First-principles data

With r2SCAN+rVV10, we obtain for Ca2AsI in R-3m, rhombohedral a bulk modulus of 36 GPa. With HSE06, we obtain for PbGe3Te4 in Pm-3m, cubic a calculated band gap of 0.1 eV. Calculations on B2CS in I-42d, tetragonal with r2SCAN yield a magnetic moment of 0.0 μB per atom. Calculations on V2AlN in P63/mmc, hexagonal with r2SCAN yield a density of 5.08 g/cm³, a cohesive energy of 5.33 eV/atom and a states at Fermi level of 0.50 per eV per atom. With r2SCAN+rVV10, we obtain for the (112) surface of TlPb4Se5 in I4/mmm a work function of 4.6 eV. Calculations on the (11-20) Zn3BeS4 surface in R3m, rhombohedral with r2SCAN yield an adsorption energy of whole H2 in r2SCAN of -0.07 eV. With r2SCAN, we obtain for Fe3Co5 in P4/mmm a magnetic moment of 2.3 μB per atom. With r2SCAN+U, we obtain for CaV4O8 in Cm, monoclinic a volume of 11 Å³ per atom. Calculations on aluminum monoselenide in R3m, rhombohedral with r2SCAN yield a formation energy of -0.8 eV per atom. With r2SCAN, we obtain for the (110) surface of Fe13Ge2 in P-1 a surface energy of 2.1 J/m². Calculations on 2H-vanadium ditelluride with r2SCAN+rVV10 yield a formation energy of -0.4 eV per atom. Calculations on the (11-26) Tl6SnBr8 surface in R-3, rhombohedral with r2SCAN+rVV10 yield a surface energy of 0.2 J/m².